harmonic transition-state theory on optB88-vdW//rev-vdW-DF2 run on reaction Ru(cymene)(chd)* → Ru(cyclo[C(CH(CH3)2)CHCHC(CH2)CHCH])(chd)* + H* on Ru(0001) precovered with 3.8 NH per nm², 1.59 nm² cell, chd: 1,3-cyclohexadiene, cymene: p-cymene (remark: the same calculation in rev-vdW-DF2 missed its lab check on clean surfaces' barriers; any barrier to entering the layer is left out; may be too fast, as any rise to the separated fragments isn't counted) finished: decadic logarithm of the reactive sticking coefficient at 300 °C in the absence of blocking by the layer = -0.1
harmonic transition-state theory on r2SCAN+rVV10//rev-vdW-DF2 run on the reaction HCOOH* → CHOH* + O* on Mo(110) precovered with 7.1 F per nm², 1.12 nm² cell (remark: the same calculation in rev-vdW-DF2 missed its lab check on clean surfaces' barriers; the barrier may be too high, as the path starts above the reactants' lowest state; the layer rearranges into a higher form than its reference, and a lower one may exist; any barrier to entering the layer is left out) finished: decadic logarithm of the reactive sticking coefficient at 300 °C in the absence of blocking by the layer = 0.0
harmonic transition-state theory on optB88-vdW//rev-vdW-DF2 run on AlH2F* dissociation to AlHF* + H* at the (111) surface of rhodium (remark: the same calculation in rev-vdW-DF2 missed its lab check on barriers) finished: log₁₀ of the surface reaction probability per collision from the gas phase at 300 °C = 0.0